{"formula": "orthorhombic ZrAgAu2", "sg": "Pmmn", "case": "197Au Mössbauer spectrum", "xc": "r²SCAN", "quadrupole splitting ΔEQ of Au [mm/s]": 0.75, "electric field gradient (EFG) Vzz at gold nuclei [×10²¹ V/m²]": 7.00, "Au quadrupolar asymmetry parameter ηQ": 0.30}
{"formula": "tetragonal Y2CoAu", "sg": "P4/mmm", "case": "197Au Mössbauer spectrum", "xc": "r²SCAN", "quadrupole splitting ΔEQ of Au [mm/s]": -2.05, "electric field gradient (EFG) Vzz at gold nuclei [×10²¹ V/m²]": -19.3, "Au quadrupolar asymmetry parameter ηQ": 0.00}